First-principles data

With rev-vdW-DF2, we obtain for H-substituted NiAl(100) (Al-terminated, one Al → H, site depth 5.7 Å) (H relaxed to one side of the vacancy, including the energy of vacancy formation) (remark: this method missed its lab check on pure metals; the clean slab may be magnetic) a substitution energy (H taken from gaseous ½ H2, Al returned to solid Al) of 2.60 eV.
Calculations on a Ga atom (bonded to 4 O; 3.19 Å from the defect) at interstitial H (charge -1; as H on metal; nearest metals Zn at 1.7 Å, Ga at 1.8 Å, Zn at 3.1 Å, Zn at 3.2 Å and Ga at 3.2 Å) in amorphous oxide of Ga and Zn in the atomic ratio 1:1 with LAK on r2SCAN geometries (remark: such values missed their lab check; a learned potential made the glass; usually not the lowest form at this charge) yield a quadrupole coupling C_Q of ⁷¹Ga of 17.2 MHz.
With LAK on r2SCAN geometries, we obtain for an In atom (bonded to 6 O; to 5 O without the defect; 3.65 Å from the defect) at an O vacancy with one H 3.8 Å away (charge -1; as H on metal; the missing O was bonded to 3 In; the metals nearest to the vacant site are In at 1.8 Å, In at 1.9 Å, In at 2.2 Å, In at 3.5 Å and In at 3.5 Å) in amorphous In2O3 (remark: such values missed their lab check, which had only other elements; a learned potential made the glass; it may ionize in a larger cell; metals trap two of the electrons, and in HSE06 such forms are almost never as stable as charge +1) a quadrupole coupling C_Q of ¹¹⁵In of -158 MHz.
With PBEsol on r2SCAN geometries, we obtain for K on Ti's site in TiB2 (P6/mmm) (rich limits set by the pure elements or spontaneous vacancies, ignoring other compounds) (remark: not checked against measurements; may not be converged with the cell's size) a solution energy (Ti-rich, K from bulk K) of 9.53 eV and a solution energy (B-rich, K from bulk K) of 6.14 eV.